Calculated properties

According to r2SCAN+U, monoclinic barium calcium vanadium fluoride BaCa2VF8 (P2/m) has an effective density of valence states at 300 K of 6.1e+20 per cm³ and a distance to the next valence band of its spin of 0.30 eV.
According to DFT (r2SCAN), cubic manganese vanadium sulfide MnV4S8 (F-43m) has an effective density of valence states at 300 K of 1.5e+20 per cm³, a distance to the next valence band of its spin of 0.00 eV and a distance to the valence top of the other spin of 0.95 eV.